- Si (silicon), sodium interstitial complexed with a gold substitutional (Na(i)–Au(Si)), net spin 1 μB at charge +1 and 0 μB at charge 0: hybrid DFT (HSE06) (remark: the spin is unsure) (1+/0) charge transition level above the VBM 0.28 eV, (1+/0) charge transition level below the CBM 0.86 eV
- glassy AlN, reaction Al-N + CH3OH → Al-OCH3 + H-N of one molecule with one Al-N bond, at one 1.86 Å bond picked for a low transition state, with the attacked Al bonded to 4 N, and the leaving N to 4 Al at angles of 86°, 107° and 162° to the bond, in the product: r2SCAN+rVV10 (remark: a learned potential made the glass; other bonds change too; the molecule falls apart with no barrier; the attacked bond doesn't fully break) net Bader charge of the aluminum atom under attack 2.43 e, leaving N Bader charge -2.12 e, Bader charge of the oxygen from the molecule -1.43 e, AIM charge on the hydrogen atom being transferred 0.42 e
- clean β-Si3N4(0001) slab, C atom (in CH3; bonded to 3 H, and to Si of the surface) of reacted SiHMe3 (split into C2H7Si (on N and Si) and CH3 (on Si)), coverage 0.67 per nm²: HSE06 ΔSCF on r2SCAN+rVV10 geometries (remark: its lab check passed, but had no case like this; the surface is metastable, as it has a lower form; other products may be lower) C 1s BE (vs. E_vac of the adsorbate-free surface, one-point calibration to experiment) 289.25 eV
- the reaction HI* → H* + I* on Ru(0001) precovered with 2.0 CH2CHCHCH2 per nm², 1.02 nm² cell: optB88-vdW//rev-vdW-DF2 (remark: the same calculation in rev-vdW-DF2 missed its lab check on clean surfaces' barriers; any barrier to entering the layer is left out) E_a,app (from the gas-phase reactant) -0.51 eV